Calculated properties

| Compound | System | Method | Sn-O Wiberg bond order (bond to the leaving group) | Intrinsic atomic orbital charge on the central Sn [e] | Intrinsic atomic orbital charge on the leaving O [e] |
|---|---|---|---|---|---|
| first intermediate along the aqueous pathway in which H2O2, its O-O bond kept, cleaves the Sn-O bond of Sn(OH)2F-OSn(OH)3 (SnO2 cluster) | 3 further explicit waters, etchant at 1 mol/L, a path on which the metal first binds the new group; at this point: with the bond whole and a new group other than water on the metal | ωB97M-V/SMD//B3LYP-D4 | 0.39 | 1.99 | -0.86 |